DFT results

Crystal & Symmetry & System & Functional & Remark & Result \\
\hline
hydroxylated α-Al2O3(0001), with 15.3 bridging OH per nm² & - & band of the bend of OH bonded to two Al (the 2nd highest in wavenumber of 3 such; 2 modes per cell) at the reacting site before the step O-H* + SiMe2(NMe2)2 → O-SiMe2(NMe2)* + HNMe2, 1.4 nm² cell & rev-vdW-DF2 & not checked against measurements; less sure, as it couples to atoms that were held & infrared intensity I⊥ (per cell, field perpendicular to the surface plane) 4.7 km/mol \\
Σ73 (11 -3 4)[11-2] symmetric tilt grain boundary in bcc Mo & - & - & LAK + Landauer transport & the same calculation in r2SCAN missed its lab check & RA 1.07 fΩ m²; average reflection probability R 55.8 %; Landauer conductance per unit cross-sectional area 0.5195 ×10¹⁵ S/m² \\
amorphous InGaZnO4 with 6.0 oxygen atoms per nm² of its clean surface exchanged for chlorine at 2 Cl per O & - & reaction O(surface) + Cl2(g) → 2 Cl(surface) + 1/2 O2(g), 1.16 nm² slab cell & rev-vdW-DF2//r2SCAN+rVV10 & not checked against measurements; a rebuilt layer, which a real surface needn't reach; one patch of a glass that a learned potential made & mean energy of reaction for building up this coverage from zero -1.17 eV \\
surface reaction Al(Me-amd)Cl(ads) → AlCl(ads) + Me-amd(ads) on CoAl(110) with mixed Al/Co termination & - & Me-amd: N,N'-dimethylacetamidinate & harmonic transition-state theory on rev-vdW-DF2 & this method missed its lab check on barriers & log10 k_fwd (s⁻¹) at 200 °C 8.5; log10 k_fwd (s⁻¹) at 300 °C 8.8; log10 k_fwd (s⁻¹) at 400 °C 9.0; base-10 logarithm of the per-site reverse rate constant in s⁻¹ at 300 °C and unit coverages 9.7 \\
monocation [Ga(C4H2O4)(H2O)4]⁺ in water solution & - & octahedral, singlet, ligand bound by 2 carboxyl O; ligand, in any protonation state: maleate & B3LYP-D4/C-PCM with no outer waters & - & highest vibrational wavenumber in the harmonic approximation 3797 1/cm \\
gas-phase reaction Ti(NMe2)3(OtBu) → Ti(NMe2)3 + OtBu & - & - & ωB97M(2)//PBE0-D3(BJ) & not checked against measurements & BDE at 298 K 461.8 kJ/mol \\
Hf0.5Zr0.5O2 with the monoclinic P21/c structure, Ba acceptors on 3.12% of the cation sublattice, O-site vacancies (1.56%) providing charge compensation & - & +2% biaxial strain relative to the polar phase's (001) plane, lowest-energy orientation for this phase, one Zr16Hf15BaO63 SQS cell & r2SCAN meta-GGA & not checked against measurements & pseudocubic lattice parameter, shortest axis 5.156 Å; intermediate pseudocubic lattice constant 5.163 Å; longest pseudocubic lattice constant 5.394 Å \\
amorphous In-Ga-Zn-O (In:Ga:Zn = 1:3:6) & - & O atom (bonded to 1 Ga and 3 Zn; 2.34 Å from the defect) at interstitial H (charge -1; as a hydroxyl; nearest metals Zn at 2.4 Å, Ga at 2.4 Å, Zn at 2.6 Å, Ga at 2.9 Å and Zn at 3.2 Å) & LAK on r2SCAN geometries & such values missed their lab check; a learned potential made the glass; it may ionize in a larger cell; metals trap two of the electrons, and in HSE06 such forms are almost never as stable as charge +1 & ¹⁷O quadrupole coupling C_Q (eQV_zz/h) -2.17 MHz \\
F atom loss from gaseous PdF2 to form PdF & - & - & CCSD(T)//ωB97X-D3(BJ) & not checked against measurements; a ground state's spin is unsure & ΔE_diss(0 K) 3.05 eV \\
a free-standing (100) film of 7 cation layers cut from anatase (I41/amd) TiO2 & - & bare & r2SCAN+rVV10 & not checked against measurements & surface energy γ (mean of both faces) 1.00 J/m2; magnitude of the vacuum-level offset between the two faces 0.00 eV \\
β-phase Si3N4 (0001) surface with areal densities of 6.0 NH2/nm² and 6.0 NH/nm² & - & band of the N-H stretch of hydrogen-bonded NH2 bonded to two Si (the lower in wavenumber of 2 such; one mode per cell) at the reacting site before the step N-MoF5* + NH3 → N-MoF4(NH2)* + HF (earlier: MoF6 binds at N-H and loses F as HF; one surface proton had also moved), 1.5 nm² per periodic cell & DFT (PBEsol) & such values missed their lab check in r2SCAN+rVV10 & harmonic frequency 2591 1/cm \\
SiC & P63mc & 4H, relaxed (pure) shear in the (10-11)[-12-10] system & r2SCAN meta-GGA & - & relative volume change at 21% shear strain -0.3 %; relative volume change at 24.5% shear strain -0.5 %; relative volume change at 28% shear strain -0.9 %; relative volume change at 31.5% shear strain -1.5 %; relative volume change at 35% shear strain -2.4 % \\